Q: What does r2SCAN meta-GGA give for UCo2Ge2 [C2/m]?
A: The resistivity times mean free path along worst axis is 41.1 ×10⁻¹⁶ Ω m².